KRbS in Pnma | time-dependent LDA | main EELS peak energy (TDDFT): 24.7 eV
η-Cr₃Nb₃C | time-dependent r2SCAN | main EELS peak energy (TDDFT): 23.3 eV
Ir₂LaB₂C in I4/mmm | time-dependent LDA | main EELS peak energy (TDDFT): 29.6 eV
Be₄PtIr₄Tc in P4/mmm | time-dependent r2SCAN | main EELS peak energy (TDDFT): 28.6 eV
UIr2B2C in I4/mmm | time-dependent LDA | main EELS peak energy (TDDFT): 31.9 eV
RuPtBe2 in Fm-3m | time-dependent r2SCAN | main EELS peak energy (TDDFT): 26.0 eV
Cs2UCl6 in P-3m1 | time-dependent LDA | main EELS peak energy (TDDFT): 22.6 eV
BeLiP in P4/nmm | time-dependent LDA | main EELS peak energy (TDDFT): 17.4 eV